- rutile F2Mg(101), top layer F, then Mg, from the bulk band edges: r2SCAN electron affinity 1.33 eV
- AgCuSnTe4Zn [#82], Cu-on-Zn antisite (Cu_Zn): HSE06 ε(0/-) − E_v 0.06 eV, E_c − ε(0/-) 0.38 eV